First-principles data

Within HSE06, a NbK2RbO4(100) slab (space group I-42m) (8.9 Å thick film) is found to have a computed band-gap energy of 3.80 eV.